[r²SCAN] Ba3CS in P-1, triclinic: formation energy = -1.00 eV/atom
[r²SCAN+rVV10] SnGe2Sb in P-3m1: formation energy = 0.03 eV/atom
[r²SCAN] W-Ru-Cd compound W3Ru3Cd in Cm, monoclinic: formation energy = 0.05 eV/atom
[r²SCAN] InW2N5 (indium tungsten nitride) in Cc, monoclinic: formation energy = -0.15 eV/atom
[r²SCAN] AsP in P213: formation energy = 0.09 eV/atom
[r²SCAN] Sr-La-In compound SrLaIn4 in P-6m2, hexagonal: formation energy = -0.61 eV/atom
[HSE06] Hf3V2O8 (hafnium vanadium oxide) in P2/c, monoclinic: formation energy = -3.22 eV/atom
[r²SCAN+rVV10] GeSi2Te5 in P2_1/c, monoclinic: formation energy = -0.06 eV/atom
[r²SCAN] FeGaB (iron gallium boride) in Pnma, orthorhombic: formation energy = 0.17 eV/atom
[r²SCAN+rVV10] CuY3As2O2 in Pnma, orthorhombic: formation energy = -2.37 eV/atom
[r²SCAN+rVV10] Mg3CuSbF5 in P2_1, monoclinic: formation energy = -2.89 eV/atom
[r²SCAN] ZrSi6 in I41/amd: formation energy = 0.04 eV/atom